Computed values

According to r2SCAN meta-GGA, a Zn atom (bonded to 4 O; 3.31 Å from the defect) at interstitial H (charge -1; as H on metal; nearest metals Zn at 1.6 Å, Zn at 1.7 Å, Ga at 3.0 Å, In at 3.1 Å and Zn at 3.1 Å) in low-density a-InGaZnO4 model with ρ = 5.24 g·cm⁻³ (remark: such values missed their lab check; a learned potential made the glass; usually not the lowest form at this charge; includes a lasting rearrangement of the glass) has a ⁶⁷Zn NMR quadrupolar coupling parameter C_Q of -12.0 MHz and an asymmetry parameter η of the electric field gradient tensor of 0.32.